Computed values

r²SCAN predicts that Ga-site W in IGZO in #160 has a Bader charge of the W atom in charge state +3 of 3.05 e and a Bader charge of the W atom in charge state +2 of 2.73 e.